First-principles data

HSE06 ΔSCF on r2SCAN+rVV10 geometries gives a surface O atom (bonded to 3 Hf, and to Zr of the adsorbate; 1.4 Å below the adsorbate-free surface's top heavy atom) beside the adsorbed product of the step O-H* + O-Zr(C5H5)(NMe2)2* → (O)2Zr(C5H5)(NMe2)* + HNMe2 (earlier: ZrCp(NMe2)3 binds at O-H and loses NMe2 as HNMe2) on hydroxylated monoclinic HfO2(-111) surface (2.3 terminal OH/nm², 2.3 bridging OH/nm²) (adsorbed at an areal density of 0.76/nm²) (remark: its lab check passed, but had no case like this; the product may have lower forms) a core-level O 1s binding energy (from the vacuum level of the adsorbate-free surface, calibrated to one measured line) of 534.79 eV and a core-level O 1s binding-energy shift (relative to the substrate's own line) of -0.41 eV.

HSE06 ΔSCF on r2SCAN+rVV10 geometries predicts that a surface O atom (bonded to Si, and to Al of the adsorbate; 0.3 Å below the adsorbate-free surface's top heavy atom) beside the adsorbed product of the step O-AlEt2* → O-Al(CH2CH2)* + C2H6 (earlier: AlEt3 monomer binds at O-H and loses Et as C2H6) on α-cristobalite SiO2(101) surface with 4.9 single silanol groups per nm² (adsorbed at an areal density of 0.61/nm²) (remark: its lab check passed, but had no case like this; the product may have lower forms) has a core-level O 1s binding energy (from the vacuum level of the adsorbate-free surface, calibrated to one measured line) of 536.90 eV and a core-level O 1s binding-energy shift (relative to the substrate's own line) of -1.05 eV.